First-principles data

Mn<sub>3</sub>InC [#221], (100) facet; PET-MAD, on structures that it relaxed and DFT didn't (remark: on the Mn2C side of (100), nearest to Mn); barrier to splitting adsorbed H2 by a learned potential, which relaxed the structures: 0.05 eV; transition-state energy for splitting H2 by a learned potential, which relaxed the structures: -0.56 eV; energy of H2's fragments side by side by a learned potential, which relaxed the structures: -1.35 eV